We ran GW (G0W0 from r²SCAN) on FeTlKRbO$_{4}$ in I-4 (remark: not the ground state) and found that its calculated VBM–CBM gap is 1.50 eV.
When the (10-10) surface of CsMgBr3 in P63/mmc (6.5 Å film) is calculated with HSE, the calculated VBM–CBM gap is 5.36 eV.
When ordered Ge$_{2.5}$Si$_{0.5}$C in Pm is calculated with HSE, the calculated VBM–CBM gap is 0.00 eV.
We ran HISS on a 2D sheet of MoNCl$_{3}$ (molybdenum nitride trichloride) in P-1 (2 monolayers) and found that its calculated VBM–CBM gap is 3.27 eV.